r²SCAN+rVV10 predicts that AlMeCl2 adsorbed on bare Si(100), with buckled dimers (p(2×2)) (molecularly adsorbed at 0.85 per nm²) (remark: at best metastable, as a reacted form is lower in r2SCAN+rVV10) has a shortest adsorbate–surface Al–Si distance of 2.43 angstrom, a shortest adsorbate–surface Cl–Si distance of 2.31 angstrom, a largest Δd(Al-Cl) on adsorption of 0.285 angstrom, a largest Δd(Al-C) on adsorption of 0.010 angstrom and a largest Δd(C-H) on adsorption of 0.002 angstrom.